DFT results

orthorhombic CsKZnSn (space group Amm2), neutral v<sub>Cs</sub> center, 32-atom simulation cell, with respect to the elemental phases by DFT (LDA) (remark: doubtful: it includes the strain energy of another functional's geometry) => defect formation energy 1.35 eV
MoPt3 (space group P63/mmc) by DFT-HSE06 (remark: doubtful: it includes the strain energy of another functional's geometry) => energy of formation -0.27 eV per atom
monoclinic Zn<sub>5</sub>CdS<sub>5</sub>Se (space group P2) by DFT-PBEsol => calculated band gap 1.64 eV
orthorhombic CrCo<sub>3</sub>Rh<sub>5</sub> (space group Imm2) by MACE-MPA-0 (machine-learned potential) => energy of formation 0.03 eV per atom